Simulation summary

compound & space group & case & method & remark & result \\
\hline
Sc$_{2}$ZrTaReOs$_{3}$ & Pmm2 & - & r2SCAN & - & net magnetic moment 0.0 μB/atom \\
Sc$_{2}$Zr$_{10}$Ga$_{4}$C$_{7}$Br & R3m & - & r2SCAN & - & density 6.13 g/cm³; energy above competing phases 50 meV/atom; cohesive energy 6.36 eV/atom; states at Fermi level 0.25 per eV per atom \\
CuZnSc$_{2}$AlO$_{6}$ & P2/m & - & HSE06 & - & theoretical band gap 3.6 eV \\
D03 trimanganese silicide & - & - & r2SCAN & - & shear modulus 83 GPa; Young's modulus 217 GPa \\
CaZr(BO$_{3}$)$_{2}$ (calcium zirconium borate) & R-3 & - & r2SCAN & - & formation energy -3.2 eV/atom \\
Ti3WGe4Sb4 & P4mm & - & r2SCAN & - & bulk modulus 118 GPa \\
ordered Cs$_{0.5}$K$_{1.5}$SiAs$_{2}$ & Cm & - & r2SCAN+rVV10 & - & density 3.28 g/cm³; energy above competing phases 14 meV/atom; cohesive energy 3.12 eV/atom \\
NaSr$_{5}$Zn$_{6}$O$_{12}$ & P2$_{1}$ & point defect V$_{\mathrm{O}}^{0}$ & r2SCAN & - & change of the net moment by a vacancy -2.27 μB \\
Ti$_{9}$Ge$_{2}$N$_{8}$ & P6$_{3}$/mmc & face: (1 0 8) & r2SCAN, with faces that a learned potential relaxed and DFT didn't & - & formation energy of a 5 nm particle, from slabs that a learned potential relaxed and DFT didn't -1.499 eV per atom \\
HgZn$_{2}$O$_{3}$ & Fdd2 & - & HSE06 & - & net magnetic moment 0.0 μB/atom \\
CoAlGeO$_{5}$ & Cc & spin polarization neglected & r2SCAN & - & density 5.50 g/cm³; cohesive energy 5.39 eV/atom \\
Zr$_{3}$Sn$_{2}$C$_{2}$ & R-3m & - & r2SCAN & - & energy above competing phases 77 meV/atom \\
LaCo3 & Pnma & - & r2SCAN & - & density 7.59 g/cm³; energy above competing phases 143 meV/atom; cohesive energy 4.42 eV/atom; states at Fermi level 0.57 per eV per atom \\
Zr6In2N & Fm-3m & - & r2SCAN & - & density 7.19 g/cm³; energy above competing phases 79 meV/atom; cohesive energy 5.50 eV/atom; states at Fermi level 0.91 per eV per atom \\
YRh$_{2}$In & Fm-3m & - & r2SCAN & - & volume 18 Å³/atom \\
HoGa$_{2}$ (holmium digallide) & Imma & (112) slab & r2SCAN & on (112), next to Ga and Ho & energy of H2's fragments side by side in r2SCAN -0.37 eV \\
Hf3ZrN2 & C2/m & (10-1) surface & r2SCAN & - & work function 3.9 eV \\
Al$_{2}$WO$_{6}$ & P321 & - & r2SCAN & - & bulk modulus 223 GPa \\
Tm$_{2}$Rh$_{3}$Ge$_{5}$ & C2/c & (001) slab & r2SCAN & - & adsorption energy of whole CH4 in r2SCAN -0.19 eV \\
Ga$_{2}$WN$_{4}$ & R-3 & - & r2SCAN+rVV10 & - & bulk modulus 171 GPa \\
GaSiS$_{3}$ & P1 & - & r2SCANh & - & theoretical least direct gap 3.85 eV; density 2.82 g/cm³; energy above competing phases 88 meV/atom \\
ThTe$_{2}$ (thorium ditelluride) & P-3m1 & - & HSE06 & - & theoretical least direct gap 2.25 eV \\
CeNi$_{16}$Si$_{7}$O$_{32}$ & P-43m & - & r2SCAN+U & - & bulk modulus 209 GPa \\
BeAl$_{2}$SiN$_{4}$ & Pmn2$_{1}$ & - & G0W0 from r2SCAN & - & theoretical least direct gap by G0W0 with spin-orbit coupling 7.26 eV; theoretical excess of the least direct gap over the band gap by G0W0 with spin-orbit coupling 0.02 eV \\